- amorphous InGaZnO4 (cooled at 3 K/ps), O atom (neighbours Zn at 2.03 Å (which has 4 O), In at 2.14 Å (5 O), In at 2.16 Å (5 O), In at 2.20 Å (6 O)), defect-free, quenched sample 2, 1 eV broadening, energy scale calibrated to ZnO's measured peak: r2SCAN with a full core hole (remark: not checked against measurements; a learned potential made the glass) oxygen K-edge photoabsorption cross section at peak 1 of 3 1.07 Mb, absolute height of the 2nd of 3 peaks in the oxygen K-edge absorption spectrum 0.80 Mb, absolute height of the 3rd of 3 oxygen K-edge absorption peaks 0.37 Mb